| Formula | Symmetry | System | Functional | Remark | E_surf [J/m^2] |
|---|---|---|---|---|---|
| orthorhombic ordered Nb0.5Ta0.5Si(010) slab | Amm2 | 8.2 Å thin film | DFT-PBE | - | 2.09 |
| trigonal Sn2CGe(11-20) slab | P3m1 | 3.9 Å thin film | DFT-PBE | - | 0.36 |
| rhombohedral GaAlNAs(11-20) slab | R3m | 7.1 Å thin film | PET-OMat-S (machine-learned potential) | - | 0.10 |
| orthorhombic PtNiSi2(010) slab | Pmc21 | 11.5 Å thin film | DFT (LDA) | - | 2.44 |
| monoclinic niobium diantimonide(010) slab | C2/m | 5.4 Å thin film | PET-OMAD-S (machine-learned potential) | - | 1.31 |
| rutile tin dioxide(100) slab | - | 7.2 Å thin film | DFT-PBEsol | - | 1.28 |
| hexagonal Hf3As2S3(10-10) slab | P-62m | 6.2 Å thin film | PW91 | doubtful: it includes the strain energy of another functional's geometry | 1.59 |
| AlB2-type scandium diboride(11-20) slab | P6/mmm | 6.3 Å thin film | AM05 | doubtful: it includes the strain energy of another functional's geometry | 3.47 |
| Li4NCl | R-3m | (11-20) surface, 5.4 Å film | DFT-r2SCAN | doubtful: it includes the strain energy of another functional's geometry | 0.59 |
| CdHgS2 | R3m | (11-20) surface, 4.2 Å film | PET-OMat-S (machine-learned potential) | - | 0.20 |
| CoCuAl | F-43m | (110) surface, 5.8 Å film | DFT-PBE | doubtful: it includes the strain energy of another functional's geometry | 1.44 |
| thortveitite-type magnesium pyroarsenate(110) slab | - | 15.5 Å thin film | DFT-r2SCAN | doubtful: it includes the strain energy of another functional's geometry | 0.66 |